DFT results

[rev-vdW-DF2] Al(C2H5)3I adsorbate on the aluminum-terminated (001) face of θ-CuAl2: shortest C–Al bond length between adsorbate and surface = 2.51 angstrom, shortest I–Al bond length between adsorbate and surface = 2.78 angstrom, longest Al-C bond length in the adsorbate = 2.04 angstrom, maximum C-C bond length within the adsorbate = 1.54 angstrom, d(Al–I) in the adsorbate = 2.80 angstrom